Calculated properties

The reaction [C5H9O2]* + MoCl5 → Cl* + [C5H9O2]MoCl4 at a full inhibitor layer of pivalic acid (bound by tBuCOOH + OH* → C5H9O2* + H2O; 2.8 per nm²), less one molecule per cell, on a-SiO<sub>2</sub> with an OH site density of 4.1 sites/nm² (slab cell with a surface area of 1.45 nm²) was studied in r²SCAN+rVV10 (remark: an unconfirmed saddle; one patch of a glass that a learned potential made; the slab has a lower form), where its Mo–O distance between the reacting atoms in the transition state equals 2.60 Å, its Cl–Si distance between the reacting atoms in the transition state equals 3.34 Å, its Mo–Cl distance between the reacting atoms in the transition state equals 2.33 Å and its O–Si distance between the reacting atoms in the transition state equals 1.69 Å.

Within PBEsol on rescaled r²SCAN geometries, an excess nitrogen atom in a-Ta<sub>4</sub>N<sub>5</sub> (in one cell, at the most stable site, with nearby atoms Ta 1.98, Ta 2.04, Ta 2.26, Ta 2.27, Ta 2.33 Å away, without zero-point energy) (remark: not checked against measurements; a learned potential made the glass) is found to have a solution energy per atom at the most stable site relative to N<sub>2</sub> gas of -2.01 eV.

F-covered Ti<sub>5</sub>Si<sub>3</sub>(0001) surface with Si/Ti termination (atomic F adlayer) (lateral cell area: 1.44 nm²) was studied in optB88-vdW//rev-vdW-DF2 (remark: not checked against measurements; the program warned about an electronic state), where its ΔE<sub>f</sub> per adsorbate at 0.7 nm^-2 vs. F<sub>2</sub>(g), mean equals -5.35 eV and its ΔE<sub>f</sub> per adsorbate at 2.1 nm^-2 vs. F<sub>2</sub>(g), mean equals -5.34 eV.

Within rev-vdW-DF2, CH<sub>2</sub>CHCHCH<sub>2</sub>(ads) → CH<sub>2</sub>CHCHCH(ads) + H(ads) on TiN(100) with mixed N/Ti termination (remark: this method missed its lab check) is found to have a forward barrier E<sub>a</sub>,fwd, referenced to the adsorbed reactant of 1.93 eV and an apparent activation barrier, referenced to the gas-phase reactant of 0.83 eV.

gaseous SiCl3(dmp) (name: trichloro(3-dimethylaminopropyl)silane) was studied in ωB97X-D3(BJ), where its E<sub>ZPE</sub> equals 4.793 eV.

Within ωB97M(2)//PBE0-D3(BJ), the gas-phase reaction Ge(NEtMe)4 + HF → GeF(NEtMe)3 + HNEtMe (remark: not checked against measurements; the reactants first form a complex; the barrier from the reactants' complex may be much higher) is found to have a ΔH‡ (298 K), one step, relative to separated reactants of -1.0 kJ mol⁻¹.

H_i in a-In-Ga-Zn-O (In:Ga:Zn = 2:1:3) (charge -1, H coordinated by Zn at 1.67 Å and In at 1.96 Å, nearest-neighbour O of H at 2.57 Å) was studied in r²SCAN (remark: a learned potential made the glass; this method's wavenumbers just missed their lab check), where its wavenumber of the stiffest harmonic H mode equals 1561 cm-1 and its Bader atomic charge of H equals -0.47 e.

Fe on Hf's site in HfZrO4 in Pc (polar orthorhombic phase, Hf and Zr in alternate (001) planes, charge +2, spin 2, about C1 symmetry, nucleus: Zr with 7 O at 2.01 to 2.35 Å, 3.28 Å from the atom with the most spin) was studied in r²SCAN on HSE06 geometries (remark: a lower, rearranged state exists; the ground state is unsure), where its atomic spin population (Voronoi partitioning) equals 0.005 electrons.

The reaction MoO2Cl2 → MoO2Cl* + Cl* at a full inhibitor layer of butanoic acid (bound by nPrCOOH → C4H7O* + O* + ½ H2; 3.9 per nm²) on bare Mo(110) surface (slab cell with a surface area of 1.54 nm²) was studied in rev-vdW-DF2//r²SCAN+rVV10 (remark: not checked against measurements; a lower path may exist; the inhibitors move aside, over an unknown barrier; the top may be a constrained point on the way into the layer), where its transition-state level, with the zero of energy at the separated reactants equals -0.27 eV.

Within GGA-PBEsol, BaPd<sub>2</sub>Sb<sub>2</sub> in #139 (r2SCAN lattice parameters and atomic positions) (remark: without dispersion, so weakly bound layers or chains may lie too far apart) is found to have a v<sub>F</sub> (Fermi-surface average) of 7.37 ×10⁵ m/s.

the gas-phase dissociative ionization e⁻ + TiCp(OH) → TiCp + OH⁺ + 2 e⁻ was studied in PBE0-D3(BJ)//ωB97X-D3(BJ) (remark: not checked against measurements; a ground state's spin is unsure), where its thermochemical threshold at 0 K equals 18.31 eV.

an unsupported 10-cation-layer ZrO<sub>2</sub> (101) slab cleaved from the tetragonal P42/nmc phase (indices in the a, b, c = 3.6, 3.6, 5.2 Å setting, adsorbate-free) was studied in PBEsol on r²SCAN+rVV10 geometries (remark: not checked against measurements), where its γ<sub>surf</sub> (mean of both faces) equals 1.2 J m-2, its relative energy with the bulk monoclinic (P21/c) phase set to zero equals 248.1 meV per cation, its polymorph energy of the bulk from which the slab was cut, measured from the monoclinic (P21/c) bulk equals 78.7 meV per cation and its size of the vacuum-level shift from one face to the other equals 0.00 eV.

A Ga atom (with a share of the trapped electrons; neighbours O at 2.02, 2.06 and 2.12 Å; nearest metal Ga at 2.85 Å; 3.99 Å from the defect) at interstitial H (charge -1; as a hydroxyl; nearest metals Zn at 2.4 Å, Ga at 2.5 Å, Zn at 2.6 Å, Ga at 2.7 Å and Zn at 2.7 Å) in amorphous In-Ga-Zn oxide (In:Ga:Zn = 1:2:1) was studied in r²SCAN (remark: a learned potential made the glass; it may ionize in a larger cell; metals trap two of the electrons, and in HSE06 such forms are almost never as stable as charge +1), where its Δn<sub>s</sub> in the atomic sphere relative to the same atom without the defect equals 0.29.

An O atom (of a hydroxyl; neighbours Ga at 1.88 Å (which has 4 O), In at 2.18 Å (5 O); H at 0.988 Å; 0.99 Å from the defect) at interstitial H (charge +1; as a hydroxyl; nearest metals Ga at 2.3 Å, In at 2.8 Å, In at 2.9 Å, In at 3.2 Å and In at 3.3 Å) in low-density a-InGaZnO<sub>4</sub> (ρ = 5.53 g/cm³) (broadened by 1 eV, energy scale aligned to the experimental peak of ZnO) was studied in LAK with a full core hole on r²SCAN geometries (remark: such values missed their lab check; a learned potential made the glass), where its onset energy of the oxygen K-edge NEXAFS spectrum at the 0.25 Mb level equals 533.44 eV, its O K-edge XAS intensity-weighted average energy (IWAE, 528–548 eV) equals 539.51 eV, its oxygen K-edge absorption peak energy (1st of 4 peaks) equals 535.7 eV, its energy position of oxygen K-edge XANES peak 2 of 4 equals 537.4 eV, its energy of the 3rd of 4 peaks in the O K-edge XAS spectrum equals 538.8 eV and its X-ray absorption peak energy E<sub>p</sub> (O K edge, 4th of 4 peaks) equals 541.3 eV.

Within HSE06-D3(BJ)//r²SCAN+rVV10, the etch step F2(g) → F (on a further Si) + F (on the site's own Si), with the surface's Ge-Si (the named bond) parted (the first reaction of F2 near the Si-Ge back bond of (*Ge)2(*GeH)SiH) on (2×1)-reconstructed Si<sub>0.5</sub>Ge<sub>0.5</sub>(100) surface with each dimer atom terminated by one hydrogen atom (at a site with one Ge that starts bonded to Si at 2.39, Si at 2.40, Si at 2.44 and Ge at 2.45 Å, 1.22 nm² cell) (remark: not checked against measurements; one random arrangement of the alloy) is found to have a ΔE<sub>rxn</sub> from isolated reactants to product of -5.66 eV.

Within rev-vdW-DF2, an adsorbed F atom on γ-TiAl(110) with Al termination (remark: this method missed its lab check on binding energies) is found to have an adsorption Gibbs free energy ΔG<sub>ads</sub>(T, p) at T = 200 °C and p = 10 Pa, harmonic approximation of -4.35 eV, an adsorption Gibbs free energy ΔG<sub>ads</sub>(T, p) at T = 300 °C and p = 10 Pa, harmonic approximation of -4.14 eV and an adsorption Gibbs free energy ΔG<sub>ads</sub>(T, p) at T = 400 °C and p = 10 Pa, harmonic approximation of -3.93 eV.

the aqueous cleavage of the Si-O bond of Si(OSiH3)F2-OSiH3 (a cluster model of SiO2) by HF (3 further explicit waters, etchant at 1 mol/L, associative path) was studied in LC-ωPBE-D3(BJ)/SMD//B3LYP-D4 (remark: this method missed its lab check), where its ΔG<sub>RC</sub> relative to isolated reactants (T = 25 °C) equals 26.5 kJ mol⁻¹, its free energy of TS1 with respect to the isolated reactants at 25 °C (Si–F formation with 2 H transfers) equals 43.8 kJ mol⁻¹, its G<sub>rel</sub> of the 1st intermediate (adduct, T = 25 °C, referenced to separated reactants) equals 22.6 kJ mol⁻¹, its ΔG(separated reactants → adduct Int2) at 25 °C equals 37.2 kJ mol⁻¹, its Gibbs free energy of TS3 (Si-O bond cleavage) relative to the separated reactants at 25 °C equals 49.0 kJ mol⁻¹ and its Gibbs free energy of the product complex relative to the separated reactants at 25 °C equals 29.7 kJ mol⁻¹.

Within r²SCAN, Co segregated to the Σ7 (21-30)[0001] symmetric tilt GB in hexagonal close-packed Ru (dopant on Ru site, 3.28 dopant atoms/nm²) (remark: the functionals differ on the solute's moment) is found to have a μ(Co solute) of 1.67 Bohr magnetons.

The H-Ag pair (H<sub>i</sub>–Ag<sub>Si</sub>) in Si (net spin moment: 2 μB for charge 0, 1 μB for charge -1) was studied in r²SCAN (remark: the spin is unsure; such barriers missed their lab check, and real ones can be far lower), where its E<sub>b</sub> (Marcus), electron capture, q = 0 equals 0.03 eV and its activation barrier for capture of a hole at charge -1, Marcus model equals 0.49 eV.

thermal ALD of TiSi2 on Si-terminated C54-TiSi2(111) from Ti(CH3)2Cp2, then SiH2I2 (doses: 10 Pa for 2 s then 100 Pa for 10 s, with 5 s purges) was studied in a mean-field microkinetic model on optB88-vdW//rev-vdW-DF2 (worse than guessing on published processes) (remark: this model missed its lab check; the model has no sink for the precursor's carbon, so any that stays limits growth; saturation is unsure, as dense layers rebuild the surface; no growth of TiSi2, with solid C favoured; that may be false, as this functional puts deposition too far uphill), where its net areal density of Si atoms added per cycle at 200 °C equals 0.00 atoms/nm², its net areal density of Ti atoms added per cycle at 200 °C equals 0.00 atoms/nm², its net areal density of Si atoms added per cycle at 300 °C equals 0.00 atoms/nm², its net areal density of Ti atoms added per cycle at 300 °C equals 0.00 atoms/nm², its net areal density of Si atoms added per cycle at 400 °C equals 0.021 atoms/nm² and its net areal density of Ti atoms added per cycle at 400 °C equals 0.010 atoms/nm².

Within B2GP-PLYP-D3(BJ)//ωB97X-D3(BJ), the gas-phase dissociative electron attachment e⁻ + ZnH(hmds) → Zn(hmds) + H⁻ (hmds: bis(trimethylsilyl)amido) (remark: not checked against measurements) is found to have a thermochemical threshold at 0 K of 2.89 eV.

Within ωB97M-V//r²SCAN+rVV10, the reaction Al* + 3 F* + SiI4(g) → Al vacancy + AlF2I(g) + SiFI3(g) at a top Al atom (originally bonded to 2 O and 2 F) on amorphous Al<sub>2</sub>O<sub>3</sub> (7.2 F nm⁻²) (A = 1.11 nm² per surface cell) (remark: r2SCAN+rVV10 missed its lab check on which materials etch; one patch of a glass that a learned potential made; the surface is metastable, as it has a lower form) is found to have a ΔE<sub>overall</sub> per atom removed of 2.90 eV.

Within transition-state theory on rev-vdW-DF2//r²SCAN+rVV10 (no better than guessing on published processes), the initial uptake of MoCl5 after the inhibitor 3-hexyne (100 Pa; a layer with a one-molecule gap in each cell wherever it stays) on Mo(110) (clean) vs. a-TiO<sub>2</sub> (4.1 OH nm⁻²) (precursor gas at 10 Pa) (remark: this method missed its lab check on sticking probabilities; first steps on ideal surfaces, not a film's selectivity; one patch of a glass that a learned potential made; the limits are for a further step that takes 1 s or no time; this approach missed its lab check on selectivity; uptake on Mo(110) may be too high; uptake on TiO2 is rough) is found to have a lower bound on the uptake rate on Mo(110) relative to that on TiO<sub>2</sub> at 400 °C, as log10 of 0.0, a lower bound on the uptake rate on Mo(110) relative to that on TiO<sub>2</sub> at 550 °C, as log10 of 0.1, an upper bound on log10 of the uptake-rate ratio, Mo(110) to TiO<sub>2</sub>, at 400 °C of 1.2 and an upper bound on log10 of the uptake-rate ratio, Mo(110) to TiO<sub>2</sub>, at 550 °C of 1.9.

Within r²SCAN+rVV10, a shorted capacitor of tetragonal (P4mm) BaTiO3 (001) between SrO-ended SrRuO3(001) electrodes (21 cation planes thick, ending in TiO2, cubic perovskite SrRuO3 strained to fit the film, abrupt single-domain model, planes counted from the interface that the polarization points away from) (remark: not checked against measurements) is found to have an average Bader charge of the cations in cation plane 19 of 2.30 e, an average Bader charge of the cations in cation plane 20 of 1.56 e and an average Bader charge of the cations in cation plane 21 of 2.29 e.